First-principles data

| formula | symmetry | experimental value | theory | diffusion Monte Carlo cohesive energy [eV atom⁻¹] |
|---|---|---|---|---|
| SrMg2N2 | P-3m1 | - | diffusion Monte Carlo on cohesion (with LDA's fixed nodes) | 3.76 |
| Mg4 O9 Sb2 | P-3c1 | - | diffusion Monte Carlo on cohesion (with LDA's fixed nodes) | 4.89 |
| Al1 As3 Ca3 | Pnma | - | diffusion Monte Carlo on cohesion (with LDA's fixed nodes) | 3.73 |
| selenium (Se) | R-3 | Se (P3121): cohesive energy = 227 kJ/mol (atomisation energy) | diffusion Monte Carlo on cohesion (with LDA's fixed nodes) | 2.45 |
| lanthanum beryllate (La2Be2O5) | C2/c | - | diffusion Monte Carlo on cohesion (with LDA's fixed nodes) | 6.73 |
| B6As | R-3m | - | diffusion Monte Carlo on cohesion (with LDA's fixed nodes) | 5.82 |
| Ca4 Sb2 Te1 | I-42d | - | diffusion Monte Carlo on cohesion (with LDA's fixed nodes) | 3.49 |
| H1 La1 Se1 | P-6m2 | - | diffusion Monte Carlo on cohesion (with LDA's fixed nodes) | 4.90 |
| bromine pentafluoride (BrF5) | I4 | - | diffusion Monte Carlo on cohesion (with LDA's fixed nodes) | 1.72 |
| Na1 Sb1 Te2 | R-3m | - | diffusion Monte Carlo on cohesion (with LDA's fixed nodes) | 2.60 |
| Na4SrSI4 | P4/nmm | - | diffusion Monte Carlo on cohesion (with LDA's fixed nodes) | 3.13 |
| celestine (strontium sulfate) | Pnma | - | diffusion Monte Carlo on cohesion (with LDA's fixed nodes) | 5.01 |
| Ca4 O1 P1 Sb1 | I4mm | - | diffusion Monte Carlo on cohesion (with LDA's fixed nodes) | 4.11 |
| Ca1 Li1 P1 | Pnma | - | diffusion Monte Carlo on cohesion (with LDA's fixed nodes) | 3.43 |
| ordered BeSe0.5S0.5 | P-4m2 | - | diffusion Monte Carlo on cohesion (with LDA's fixed nodes) | 4.16 |
| S2 Se1 Y2 | Immm | - | diffusion Monte Carlo on cohesion (with LDA's fixed nodes) | 5.79 |
| cesium periodate (CsIO4) | Pnma | - | diffusion Monte Carlo on cohesion (with LDA's fixed nodes) | 2.87 |
| yttrium scandate (YScO3) | Pnma | - | diffusion Monte Carlo on cohesion (with LDA's fixed nodes) | 7.26 |
| Al2 B2 Ba1 O7 | R32 | - | diffusion Monte Carlo on cohesion (with LDA's fixed nodes) | 6.45 |
| orthorhombic calcium zirconate | - | - | diffusion Monte Carlo on cohesion (with LDA's fixed nodes) | 6.88 |
| Be2 C1 N1 Sc1 | P3m1 | - | diffusion Monte Carlo on cohesion (with LDA's fixed nodes) | 5.56 |
| Ca9Si3Sb2 | P-3m1 | - | diffusion Monte Carlo on cohesion (with LDA's fixed nodes) | 3.25 |
| NaMgCl3 | R-3 | - | diffusion Monte Carlo on cohesion (with LDA's fixed nodes) | 3.52 |
| Ba1 Cu2 O4 | Fmmm | - | diffusion Monte Carlo on cohesion (with LDA's fixed nodes) | 3.84 |
| matlockite-type calcium hydride bromide | - | - | diffusion Monte Carlo on cohesion (with LDA's fixed nodes) | 3.44 |
| chlorine trifluoride (ClF3) | Pnma | - | diffusion Monte Carlo on cohesion (with LDA's fixed nodes) | 1.40 |
| Be6As3P | P42/nmc | - | diffusion Monte Carlo on cohesion (with LDA's fixed nodes) | 3.40 |
| Al1 I6 Mg1 Na1 | P-1 | - | diffusion Monte Carlo on cohesion (with LDA's fixed nodes) | 2.66 |
| β-lithium antimonide | - | - | diffusion Monte Carlo on cohesion (with LDA's fixed nodes) | 2.57 |